With RPBE//r²SCAN+rVV10, we obtain for an inhibitor layer of aniline (bound by aniline → C6H6N* + ½ H2) on bare ruthenium(101̄0) (A = 0.92 nm² per cell) (remark: r2SCAN+rVV10 missed its lab check on layers' densities and losses; its electronic state is in doubt; this form may be reached only by further steps) a coverage at saturation, defined by site exhaustion or by further molecules gaining over 2.0 eV less than the first of 4.4 molecules per nm².

Calculations on an inhibitor layer of trimethoxy(phenyl)silane (bound by SiPh(OMe)3 + H* → SiC8H11O2* + CH4O) on amorphous Al₂O₃ film surface with an areal OH density of 7.2/nm² (A = 1.11 nm² per cell) with optB88-vdW//r²SCAN+rVV10 (remark: r2SCAN+rVV10 missed its lab check on layers' densities and losses; one patch of a glass that a learned potential made; sensitive to the site; the full layer is bonded otherwise than a lone molecule; the slab has a lower form) yield a coverage at saturation, defined by site exhaustion or by further molecules gaining over 0.7 eV less than the first of 1.8 molecules per nm².

Calculations on an inhibitor layer of (dimethylamino)dimethyl(octyl)silane (bound by SiMe2(nOct)(NMe2) + H* → SiC10H23* + C2H7N) on amorphous HfO2 with 6.7 OH per nm² (1.19 nm² cell) with ωB97M-V//r²SCAN+rVV10 (remark: r2SCAN+rVV10 missed its lab check on layers' densities and losses; one patch of a glass that a learned potential made; sensitive to the site; this layer may not form) yield a coverage at saturation, defined by site exhaustion or by further molecules gaining over 1.0 eV less than the first of 3.3 molecules per nm².

Calculations on an inhibitor layer of trimethoxy(propyl)silane (bound by Si(nPr)(OMe)3 + H* → SiC5H13O2* + CH4O) on wurtzite-type CoO(0001) surface with a bridging OH coverage of 5.7 nm⁻² (model of the native oxide of Co) (A = 1.40 nm² per cell) with HSE06-D3(BJ)//r²SCAN+rVV10 (remark: r2SCAN+rVV10 missed its lab check on layers' densities and losses) yield a coverage at saturation, defined by site exhaustion or by further molecules gaining over 1.0 eV less than the first of 2.8 molecules per nm².

With r²SCAN+rVV10, we obtain for an inhibitor layer of dichlorodimethylsilane (bound by SiMe2Cl2 → SiC2H6Cl* + Cl*) on bare Cu(111) (1.48 nm² cell) (remark: this method missed its lab check on layers' densities and losses; this layer may not form) a coverage at saturation, defined by site exhaustion or by further molecules gaining over 0.5 eV less than the first of 2.0 molecules per nm².

With RPBE//r²SCAN+rVV10, we obtain for an inhibitor layer of aniline (bound by aniline → C6H6N* + H*) on adsorbate-free (111) surface of CoSi₂ whose outermost trilayer is Si-Co-Si (A = 1.10 nm² per cell) (remark: r2SCAN+rVV10 missed its lab check on layers' densities and losses) a coverage at saturation, defined by site exhaustion or by further molecules gaining over 0.6 eV less than the first of 2.7 molecules per nm².

Calculations on an inhibitor layer of aniline (bound by aniline → C6H6N* + ½ H2) on bare rhodium(111) (A = 0.99 nm² per cell) with RPBE//r²SCAN+rVV10 (remark: r2SCAN+rVV10 missed its lab check on layers' densities and losses; its electronic state is in doubt) yield a coverage at saturation, defined by site exhaustion or by further molecules gaining over 2.0 eV less than the first of 4.0 molecules per nm².

Calculations on an inhibitor layer of (dimethylamino)trimethylsilane (bound by SiMe3(NMe2) + H* → SiC3H9* + C2H7N) on amorphous Ta2O5 with 4.7 OH per nm² (1.27 nm² cell) with ωB97M-V//r²SCAN+rVV10 (remark: r2SCAN+rVV10 missed its lab check on layers' densities and losses; one patch of a glass that a learned potential made; the slab has a lower form) yield a coverage at saturation, defined by site exhaustion or by further molecules gaining over 0.7 eV less than the first of 3.9 molecules per nm².

Calculations on an inhibitor layer of (dimethylamino)trimethylsilane (bound by SiMe3(NMe2) → SiC5H14N* + ½ H2) on bare TaN(100) (cubic, distorted) (A = 1.54 nm² per cell) with optB88-vdW//r²SCAN+rVV10 (remark: r2SCAN+rVV10 missed its lab check on layers' densities and losses; its electronic state is in doubt) yield a coverage at saturation, defined by site exhaustion or by further molecules gaining over 0.7 eV less than the first of 1.9 molecules per nm².

With rev-vdW-DF2//r²SCAN+rVV10, we obtain for an inhibitor layer of (dimethylamino)trimethylsilane (bound by SiMe3(NMe2) → SiC5H14N* + ½ H2) on bare Ir(111) (1.59 nm² cell) (remark: r2SCAN+rVV10 missed its lab check on layers' densities and losses) a coverage at saturation, defined by site exhaustion or by further molecules gaining over 0.8 eV less than the first of 1.9 molecules per nm².

With rev-vdW-DF2//r²SCAN+rVV10, we obtain for an inhibitor layer of 2,2,6,6-tetramethyl-3,5-heptanedione (enol) (bound by Hthd → C11H19O2* + ½ H2) on bare TiN(100) (1.78 nm² cell) (remark: r2SCAN+rVV10 missed its lab check on layers' densities and losses) a coverage at saturation, defined by site exhaustion or by further molecules gaining over 1.5 eV less than the first of 1.7 molecules per nm².

With optB88-vdW//r²SCAN+rVV10, we obtain for an inhibitor layer of iodoethane (bound by EtI → C2H5* + I*) on bare Mo(110) (1.54 nm² cell) (remark: r2SCAN+rVV10 missed its lab check on layers' densities and losses) a coverage at saturation, defined by site exhaustion or by further molecules gaining over 1.8 eV less than the first of 2.6 molecules per nm².

Calculations on an inhibitor layer of trimethoxy(propyl)silane (bound by Si(nPr)(OMe)3 → SiC6H15O3* + ½ H2) on bare cobalt(0001) (A = 1.47 nm² per cell) with RPBE//r²SCAN+rVV10 (remark: r2SCAN+rVV10 missed its lab check on layers' densities and losses; a molecule has in effect broken) yield a coverage at saturation, defined by site exhaustion or by further molecules gaining over 0.5 eV less than the first of 0.7 molecules per nm².

With ωB97M-V//r²SCAN+rVV10, we obtain for an inhibitor layer of butanethiol (bound by BuSH + OH* → C4H9S* + H2O) on GaN(0001) with 0.75 ML OH + 0.25 ML H₂O on the surface Ga atoms (A = 1.05 nm² per cell) (remark: r2SCAN+rVV10 missed its lab check on layers' densities and losses; another form might fill its gaps; the slab has a lower form; this layer may not form) a coverage at saturation, defined by site exhaustion or by further molecules gaining over 0.6 eV less than the first of 2.9 molecules per nm².

With RPBE//r²SCAN+rVV10, we obtain for an inhibitor layer of pyridine (bound by pyridine → pyridine*) on disordered RuO₂ on Ru(0001) with an OH density of 3.8 nm⁻² (ruthenium native-oxide model) (A = 1.57 nm² per cell) (remark: r2SCAN+rVV10 missed its lab check on layers' densities and losses; its electronic state is in doubt; one more molecule would fit; one patch of a glass that a learned potential made) a coverage at saturation, defined by site exhaustion or by further molecules gaining over 0.5 eV less than the first of 1.3 molecules per nm².